First-principles data

DFT-HSE06 gives a Zn substitutional on Ga (Zn(Ga)) (site 1 of 3) in Ga3Al3AsSb5 (Pm) (1 out of 6) a computed max. energy gap near E_F of 0.758 eV and a computed highest occupied to lowest unoccupied eigenvalue gap of 0.000 eV.

DFT-HSE06 predicts that Ca2BN2F (Pnma) has a computed max. energy gap near E_F of 4.133 eV and a computed highest occupied to lowest unoccupied eigenvalue gap of 4.133 eV.

GW (G₀W₀@PBE) predicts that a neutral Se-site vacancy (V(Se)) in Pb7S5Se2 (R-3m) (supercell of 42 atoms) has a computed max. energy gap near E_F of 0.598 eV and a computed highest occupied to lowest unoccupied eigenvalue gap of 0.598 eV.

DFT-HSE06 predicts that a neutral K-site vacancy (V(K)) in RbK2Ag3Sb2 (R-3m) (supercell of 32 atoms) has a computed max. energy gap near E_F of 1.590 eV and a computed highest occupied to lowest unoccupied eigenvalue gap of 0.000 eV.